First-principles data

CsLiO (space group P2_1/m)
functional: r²SCAN+rVV10
ΔH_f: -1.56 eV/atom

Ac6CoIn2 (space group Immm)
functional: r2SCAN
ΔH_f: -0.24 eV/atom

ReMnB4 (space group P-6m2)
functional: PBE
ΔH_f: -0.38 eV/atom

BaAu2GeSe4 (space group I222)
functional: r²SCAN+rVV10
ΔH_f: -0.77 eV/atom

SrSn2Se4 (space group Cmc2_1)
functional: PBE
ΔH_f: -0.82 eV/atom

BaEu2NiO5 (space group Immm)
functional: r²SCAN+U
ΔH_f: -2.72 eV/atom

Li8Sb2Te (space group Immm)
functional: r2SCAN
ΔH_f: -0.84 eV/atom

Mn3F8 (space group P-1)
functional: r²SCAN+U
ΔH_f: -2.81 eV/atom

Sc3Ru2Cu3Zn4 (space group P4/mmm), NM calculation
functional: r2SCAN
ΔH_f: -0.32 eV/atom

Ba4TlN2 (space group R-3m)
functional: rev-vdW-DF2
ΔH_f: -0.53 eV/atom

Rb2AgFeCl6 (space group Fm-3m)
functional: r²SCAN+U+rVV10
ΔH_f: -1.51 eV/atom

AgAl5S8 (space group F-43m)
functional: r2SCAN
ΔH_f: -1.13 eV/atom

RuAsTe (space group P2_1/c)
functional: r2SCAN
ΔH_f: -0.47 eV/atom

Cu2IO6 (space group C2/m)
functional: r²SCAN+rVV10
ΔH_f: -0.40 eV/atom

Cr2SeS2 (space group P1)
functional: r2SCAN
ΔH_f: -0.97 eV/atom

RbHfOF3 (space group P-3m1)
functional: HSE06
ΔH_f: -3.42 eV/atom

ZrNiGa2 (space group Cmcm)
functional: r2SCAN
ΔH_f: -0.64 eV/atom

TmPt2Al (space group Fm-3m)
functional: PBE
ΔH_f: -1.05 eV/atom

Hf5CrTe2 (space group I4/mcm)
functional: r²SCAN+rVV10
ΔH_f: -0.37 eV/atom

K2SiSe3 (space group C2/m)
functional: r2SCAN
ΔH_f: -1.14 eV/atom

LiAlS2 (space group Pmc21)
functional: r²SCANh
ΔH_f: -1.49 eV/atom

CoTiVS4 (space group Cm)
functional: r2SCAN
ΔH_f: -1.16 eV/atom

BaPb (space group P4/mmm)
functional: PBE
ΔH_f: -0.53 eV/atom
measured: BaPb (Cmcm): formation enthalpy -150 kJ/mol

MnF3 (space group Pm-3m)
functional: PBE
ΔH_f: -2.44 eV/atom
measured: MnF3 (C2/c): formation enthalpy -261 kcal/mol (298.15 K)

C4H6S4 (space group P-1)
functional: r²SCAN+rVV10
ΔH_f: 0.03 eV/atom

Ti4NbOs2Cu (space group P4/mmm)
functional: LDA
ΔH_f: -0.36 eV/atom

Ca5Bi3Br (space group P6_3/mcm)
functional: r2SCAN
ΔH_f: -1.30 eV/atom

ReRu2Rh2Ir3 (space group Cmmm)
functional: PBE
ΔH_f: -0.05 eV/atom

Sr2CoO4 (space group I4/mmm)
functional: PBEsol
ΔH_f: -2.15 eV/atom

TiMo (space group Cmme)
functional: r²SCAN+rVV10
ΔH_f: 0.00 eV/atom

BaIn2Ge6 (space group P2/m)
functional: r2SCAN
ΔH_f: -0.17 eV/atom

Sr3MnAsF5 (space group P4/nmm)
functional: r²SCAN+U
ΔH_f: -3.42 eV/atom